DFT results

NbSn2S6 in P-3m1, at 6 GPa by rVV10 => frequency of the lowest Γ-point optical mode (negative values denote imaginary frequencies) 41.27 cm⁻¹
NbWS4 in P-6m2, (0001)-plane biaxial strain: +0.5% by PBE+D3(BJ) => lattice parameter a 3.243 angstrom, c-axis lattice parameter 11.99 angstrom, density ρ 6.156 g/cm^3, average distance from each atom to its closest neighbor 2.439 angstrom, minimum first-shell coordination distance d_min of W 2.425 angstrom, maximum distance from W to its first-shell neighbors 2.425 angstrom
C in Fd-3m, +3.6% biaxial strain in the (001) plane, other dimensions held by vdW-DF-cx => frequency of the lowest Γ-point optical mode (negative values denote imaginary frequencies) 1198 cm⁻¹
cubic PbZrO3 in Pm-3m by DFT-LDA (remark: without LO-TO splitting) => top zone-centre optical mode 590 cm⁻¹
Gd2Ni3In9 in Cmcm by PBE+U => average volume per atom 21.2 Å3/atom
CoBr2, sheet, +2.4% uniaxial strain along a shortest lattice vector by HSE06 hybrid DFT => magnetization M 1.00 μB per atom
Zr3VCN3 in Amm2 by MACE-MPA-0 (machine-learned potential) (remark: without LO-TO splitting) => top zone-centre optical mode 551 cm⁻¹
Mg2LaTaN4 in I-4m2 by DFT (PBEsol) => directionally averaged hole effective mass (harmonic mean) 0.568 mₑ